Simulation summary

crystal	system	method	remark	result
Cd single atom on a free-standing 1H-WS2 monolayer with a single O-for-S substitution in the top S layer	where it lands from above	r²SCAN+rVV10	this method missed its lab check	h above the central plane of the sheet 3.76 angstrom
V single atom on a free-standing 1H-WSe2 monolayer with a single O-for-Se substitution in the top Se layer	where it lands from below	r²SCAN+rVV10	this method missed its lab check	h above the central plane of the sheet -3.03 angstrom
single Y atom on free-standing monolayer 1H-MoSe2 with a V_MoSe3 vacancy complex (one Mo and three neighbouring Se, cut from the upper face)	where it lands from above	r²SCAN+rVV10	this method missed its lab check	h above the central plane of the sheet 0.70 angstrom
one C atom on free-standing monolayer h-BN with a Stone–Wales defect	the relaxed defect's two sides differ, and one is called the upper, at its deepest site	r²SCAN+rVV10	bonds of the sheet break open; new bonds form within the sheet; the atom heals the defect; a lower state that displaces an atom of the sheet isn't counted	vertical height above the monolayer's mid-plane 1.62 angstrom; Bader charge on C -0.25 e; μ_C (PAW sphere) 0.81 μ_B; nearest-neighbor distance from guest C to sheet N 1.61 angstrom; nearest-neighbor distance from guest C to sheet B 1.81 angstrom; maximum displacement of the membrane atoms 1.05 angstrom